compound	functional	remark	result
crystalline Y on amorphous HfSiO4 with 4.5 O/nm² between them	r2SCAN with HSE06 band edges	a learned potential made the glass; doubtful	hole injection barrier 5.141 eV
Cu3Hf/a-HfO2	DFT-r2SCAN	a learned potential made the glass	work function Φ of the detached electrode 3.851 eV; work per unit area to separate the interface without relaxation 2.344 J m⁻²
Pd(111) contact to ML GeSe	r2SCAN+rVV10 with HSE06 band edges	this method failed a lab check: a barrier's change between two contacts, against spectra	electron injection barrier 0.877 eV; hole injection barrier 0.993 eV
a-Hf0.7Al0.3O1.85/ML WSe2	dielectric-dependent PBE0	a learned potential made the glass; this method failed its lab check	theoretical gate dielectric bandgap 6.377 eV
Rh(001)–rutile-structured SnO2(110) interface	r2SCAN+rVV10	this method failed a lab check: a work of adhesion's change between two substrates	work of interfacial separation per unit area 1.99 J m⁻²; Wad (capped at 2γ_metal) 1.99 J m⁻²; angle of contact 111 degrees
Au(111)–B-type pentoxide-structured Ta2O5(111) interface	r2SCAN+rVV10	-	interlayer distance at the interface 2.21 Å
film of Ca2N on GaN(10-10)	DFT-r2SCAN	-	interfacial energy per unit area (γ_int) 0.42 J m⁻²
tetragonal PtS(112)/monoclinic AlNbO4(110) junction	r2SCAN+rVV10 with HSE06 band edges	-	hole barrier from PtS into AlNbO4 3.05 eV; electron barrier from AlNbO4 into PtS -0.50 eV
Pm-3m YZn(100) on I4/mmm Sr4As2O(001)	r2SCAN+rVV10	this method failed a lab check: work of separation	interface separation energy 1.17 J m⁻²
rock-salt ThP(100) deposited on PbFCl-type BaHBr(001)	r2SCAN+rVV10	-	minimum distance across the interface d_min 3.41 Å; interfacial dipole energy -0.04 eV
R-3m Bi3Se4(0001) on P63/mmc BN(0001)	r2SCAN+rVV10 with HSE06 band edges	this method failed a lab check: a barrier's change between two metals on one substrate	electron injection barrier 3.49 eV; hole injection barrier 2.03 eV
Hg0.4375Zn0.5625S0.875Te0.125/AlAs0.8125Sb0.1875 heterojunction grown on Ge0.90625Sn0.09375(110)	HSE06+SOC	this method failed a lab check: barrier for electrons	electron barrier from Hg0.4375Zn0.5625S0.875Te0.125 into AlAs0.8125Sb0.1875 0.917 eV
film of Ni3Sn4 on AlP(001)	DFT-r2SCAN	-	interfacial energy per unit area (γ_int) 1.12 J m⁻²
La2Sb on Si(001)	DFT-r2SCAN	-	interfacial energy per unit area (γ_int) -0.06 J m⁻²
Sc(0001)–C40-structured TaSi2(10−11) interface	r2SCAN+rVV10	-	interlayer distance at the interface 1.17 Å
Ibam Ba2ZnBi2(011) on Pnma MoO3(100)	r2SCAN+rVV10 with HSE06 band edges	-	hole barrier from Ba2ZnBi2 into MoO3 3.66 eV; electron barrier from MoO3 into Ba2ZnBi2 0.49 eV